Simulation summary

one Cs atom on free-standing pristine monolayer 1T-ZrS2, where it lands, in a periodic sheet of 48 atoms by r²SCAN+rVV10 (remark: the spin state depends on the k-mesh) → highest filled level relative to the vacuum (on the atom's side) -3.94 eV, lowest empty level relative to the vacuum (on the atom's side) -3.87 eV
one Au atom on defect-free freestanding single-layer 1T-ZrS₂, as-landed position, N_sheet = 48 with PBC by HSE06+rVV10 on r²SCAN+rVV10 geometries (remark: the spin state depends on the k-mesh) → highest filled level relative to the vacuum (on the atom's side) -5.26 eV, lowest empty level relative to the vacuum (on the atom's side) -4.95 eV
Pb adatom on a free-standing 1T-ZrS₂ monolayer with a nearest-neighbour S divacancy across the layer, one vacancy in the top and one in the bottom face, as-landed position, N_sheet = 46 with PBC by r²SCAN+rVV10 (remark: the spin state depends on the k-mesh) → highest filled level relative to the vacuum (on the atom's side) -4.94 eV, lowest empty level relative to the vacuum (on the atom's side) -4.82 eV
Ga/1H-MoSe₂ free-standing monolayer with one Se2 double vacancy, both Se atoms of a column removed (one Ga atom), as-landed position, N_sheet = 79 with PBC by HSE06+rVV10 on r²SCAN+rVV10 geometries → highest filled level relative to the vacuum (on the atom's side) -5.34 eV, lowest empty level relative to the vacuum (on the atom's side) -4.27 eV
one Sr atom on defect-free freestanding single-layer 1T-PtS₂, as-landed position, N_sheet = 48 with PBC by HSE06+rVV10 on r²SCAN+rVV10 geometries → highest filled level relative to the vacuum (on the atom's side) -4.42 eV, lowest empty level relative to the vacuum (on the atom's side) -3.27 eV
single V atom on freestanding 1H-MoS₂ monolayer with two adjacent S column vacancies (four S atoms missing), as-landed position, N_sheet = 77 with PBC by HSE06+rVV10 on r²SCAN+rVV10 geometries → highest filled level relative to the vacuum (on the atom's side) -5.95 eV, lowest empty level relative to the vacuum (on the atom's side) -4.80 eV
one Sb atom on free-standing monolayer 1T-HfS2 with two S vacancies, one in each face and as close as they can be, where it lands, in a periodic sheet of 46 atoms by r²SCAN+rVV10 (remark: the spin state depends on the k-mesh) → highest filled level relative to the vacuum (on the atom's side) -5.19 eV, lowest empty level relative to the vacuum (on the atom's side) -5.04 eV
free-standing monolayer 1H-MoS2 with one S vacancy in the upper face, at 6% biaxial tension, periodic sheet model, 80 atoms per supercell by HSE06+rVV10 on r²SCAN+rVV10 geometries → highest filled level relative to the vacuum (upper face) -6.08 eV, lowest empty level relative to the vacuum (upper face) -5.24 eV
Zn single atom on pristine 1H-phase WSe₂ monolayer, free-standing, as-landed position, N_sheet = 81 with PBC by HSE06+rVV10 on r²SCAN+rVV10 geometries → highest filled level relative to the vacuum (on the atom's side) -5.58 eV, lowest empty level relative to the vacuum (on the atom's side) -3.51 eV
one W atom on free-standing pristine monolayer GaSe, where it lands, in a periodic sheet of 64 atoms by HSE06+rVV10 on r²SCAN+rVV10 geometries → highest filled level relative to the vacuum (on the atom's side) -4.90 eV, lowest empty level relative to the vacuum (on the atom's side) -3.52 eV
one Au atom on substrate-free monolayer 1H-MoSe₂ with a Mo-centred vacancy including three of its first-shell Se atoms (cut from the top face), deposited from above, final relaxed position, 77 atoms in the periodic sheet by r²SCAN+rVV10 → highest filled level relative to the vacuum (on the atom's side) -5.30 eV, lowest empty level relative to the vacuum (on the atom's side) -4.82 eV
one Sb atom on defect-free freestanding single-layer 1T-HfSe₂, as-landed position, N_sheet = 48 with PBC by HSE06+rVV10 on r²SCAN+rVV10 geometries → highest filled level relative to the vacuum (on the atom's side) -5.35 eV, lowest empty level relative to the vacuum (on the atom's side) -4.64 eV